Computed values

Cu2 Pt3 (P-3m1), with the lattice vectors of Cu2Al3; PBEsol; density of states within about 0.2 eV of the Fermi level: 1.393 states/eV per atom
orthorhombic LaYO3 (Pnma), at 3 GPa; PBEsol (remark: without LO-TO splitting); highest zone-center phonon: 618 cm-1
ScZrSnC (P-6m2); PET-OMAD-S (machine-learned potential); bulk modulus: 104 GPa
Hf2Ta2CN2 (Imm2); BEEF-vdW; volume: 12.9 Å³/atom
anti-NiAs-type NbN, biaxially strained by +1% in the (11-20) plane, cell otherwise fixed; LDA; density of states within about 0.2 eV of the Fermi level: 0.204 states/eV per atom; mean Fermi velocity: 4.694 10⁵ m/s; energy relative to the unstrained cell: 4.914 meV/atom; mean in-plane stress, positive in tension: 8.286 GPa
Co1 La1 Sn5 (P4/mmm); HSE06; volume: 23.7 Å³/atom
Hg4 Mg2 S3 Se3 (P1); PBEsol (remark: doubtful: it relaxed to a cell whose proportions differ from the given one's by over 8%); formation energy: -0.57 eV/atom
Ru3WO8 (Immm); r2SCAN+D3(BJ); volume: 10.7 Å³/atom